DFT results

Task: estimate the r²SCAN with HSE06 band edges result for the point defect Cr_Cd in tetragonal BeCdSi2P4 in I-4.
Answer: number of singly occupied orbitals in the +2 charge state 2, number of singly occupied orbitals in the +1 charge state 3, number of singly occupied orbitals in the 0 charge state 4 and number of singly occupied orbitals in the -1 charge state 5